Calculated properties

We ran hybrid DFT (HSE06) on ordered Hf₂.₅Zr₀.₅Se₄ [P1] (+1% uniaxial strain along [001]) and found that its DOS near EF (about ±0.4 eV) is 0.345 states/eV per atom.

We ran DFT (PBEsol) on Cd₂LuSbO₆ [C2/m] and found that its conduction-band effective mass is 0.23 m_0.

We ran SevenNet-l3i5 (machine-learned potential) on B₅PAs₄ [R3m] and found that its enthalpy of formation is -0.11 eV per atom.

We ran AM05 on PtTi7 [Fm-3m] (remark: doubtful: the average over energy may be far from the value at the Fermi level itself, and can even change the other way) and found that its DOS near EF (about ±0.2 eV) is 1.728 states/eV per atom.

We ran DFT (r2SCAN) on Chevrel-phase Mo₃Te₄ and found that its bulk modulus B is 36 GPa.

We ran PBEsol+SOC on rock-salt rubidium fluoride (+2% uniaxial strain along [110], other dimensions held) and found that its computed band-gap energy is 5.53 eV. Measurements on unstrained RbF (rock salt, Fm-3m) find a band gap of 10.3 eV (mostly low-temperature values).

We ran HISS on Ti₄Ru₂NiAl₉ [P4mm] (+1% uniaxial strain along [001]) and found that its computed band-gap energy is 0.00 eV.

When disodium selenate [Cmcm] is calculated with HSE06@PBE, the computed lowest direct band-gap energy E_dir is 5.485 eV.

When stannite Cu2HgSiTe4 [I-42m] (+1% uniaxial strain along [100]) is calculated with hybrid DFT (HSE06), the c lattice constant is 11.87 angstrom, the density ρ is 6.356 g/cm^3, the ⟨dNN⟩ is 2.593 angstrom, the minimum first-shell distance around Cu is 2.594 angstrom, the distance from Cu to its farthest first-shell neighbor is 2.595 angstrom and the strain averaged over the two transverse directions is -0.342 %. In the lab, unstrained Cu2HgSiTe4 (stannite, I-42m) shows a = 6.092, c = 11.831 Å (300 K) and a density of 6.551 g/cm³ (300 K, X-ray).

When Sr4ZnCd [P4/nmm] is calculated with PET-MAD-S 1.6 (machine-learned potential), the polycrystalline shear modulus in the Voigt-Reuss-Hill approximation is 12.59 GPa, the aggregate Young's modulus Y (VRH) is 30.26 GPa, the C11 is 36.76 GPa, the C12 is 5.89 GPa, the C13 is 9.85 GPa and the C33 is 27.97 GPa.

When Heusler MnCo₂Sn is calculated with DFT-LDA, the net magnetic moment μ is 1.25 μ_B/atom. As measured, it has a saturation moment per atom of 1.27 μB.

When W₃CrMn₈ [P3m1] is calculated with DFT (r2SCAN), the reflectivity at 589 nm is 62.92 %, the refractive index at 589 nm is 3.191, the extinction coefficient k at 589 nm is 4.106, the refractive index at 193 nm is 1.016 and the extinction coefficient k at 193 nm is 2.688.

We ran DFT (r2SCAN) on Ru₃CuCo₃ [R3m] and found that its net magnetic moment μ is 1.09 μ_B/atom.

When C₂₀H₁₀Br₈O₄ [P-1] is calculated with SevenNet-l3i5+D3(BJ) (machine-learned potential) (remark: doubtful: it relaxed to a cell whose proportions differ from the given one's by over 8%), the bulk modulus B is 8 GPa.

We ran DFT (r2SCAN) on HfRh₆Sn [P4/mmm] and found that its DOS near EF (about ±0.2 eV) is 0.775 states/eV per atom.

When cadmium silicon diphosphide [I-42d] is calculated with DFT (PBEsol), the V/N is 20.9 Å³ per atom.